First-principles data

According to BEEF-vdW, ordered Sn₂Se₁.₅S₁.₅ in P2/m has an E_f of -0.38 eV per atom. According to BEEF-vdW, As₆Cu₂Ge₃Pb in P1 (remark: doubtful: it includes the strain energy of another functional's geometry) has an E_f of 0.04 eV per atom. According to PBEsol, BIn₄P₂Sb₃ in R3m has an E_f of 0.09 eV per atom. At the SevenNet-0 (machine-learned potential) level, Nb8Hf in I4/mmm shows an E_f of 0.02 eV per atom. At the optB86b-vdW level, BaCu₂GaS₄ in I4̄2m (remark: doubtful: it includes the strain energy of another functional's geometry) shows an E_f of -0.97 eV per atom. At the WC level, AuPt₂Zn₅ in I4/mmm (remark: doubtful: it includes the strain energy of another functional's geometry) shows an E_f of -0.37 eV per atom. At the PBEsol level, Ba₂LaS₃ in P3̄m1 shows an E_f of -2.16 eV per atom. According to r2SCAN, AsGeRb in P3m1 has an E_f of -0.36 eV per atom. According to PET-OMAD-S (machine-learned potential), Ta4NbV2 in Cmmm has an E_f of 0.03 eV per atom. At the PBEsol level, Pd₈Zr in I4/mmm shows an E_f of -0.43 eV per atom. At the PBEsol level, ScSn2TaO6 in Amm2 shows an E_f of -2.39 eV per atom. At the HSE06 level, Au₃Ta in I4/mmm (remark: doubtful: it includes the strain energy of another functional's geometry) shows an E_f of 0.04 eV per atom. At the PBEsol level, AgAlGa₂La in Imm2 shows an E_f of -0.52 eV per atom. At the PBEsol+D3(BJ) level, As₃Be₂Ge₂P in C2 shows an E_f of -0.16 eV per atom. At the PBEsol level, PdSiZr in P6̄m2 shows an E_f of -0.95 eV per atom. At the LDA level, barium hexafluoropalladate (BaPdF₆) in Fm3̄m (remark: doubtful: it includes the strain energy of another functional's geometry) shows an E_f of -2.43 eV per atom.